First-principles data

At the PET-MAD-S 1.6 (machine-learned potential) level, IrAuIn4 (R-3m) (remark: without LO-TO splitting) shows a highest phonon wavenumber at q = 0 (without LO–TO splitting) of 152 1/cm.
According to SevenNet-0 (machine-learned potential), SnSi2Ge3 (I-4m2) (remark: without LO-TO splitting) has a highest phonon wavenumber at q = 0 (without LO–TO splitting) of 334 1/cm.
According to PBE, ZrTiN (Pmn21) (remark: without LO-TO splitting) has a highest phonon wavenumber at q = 0 (without LO–TO splitting) of 560 1/cm.
At the PET-OMat-S (machine-learned potential) level, ordered Hf0.5Ti0.5Si2 (Amm2) (remark: without LO-TO splitting) shows a highest phonon wavenumber at q = 0 (without LO–TO splitting) of 433 1/cm.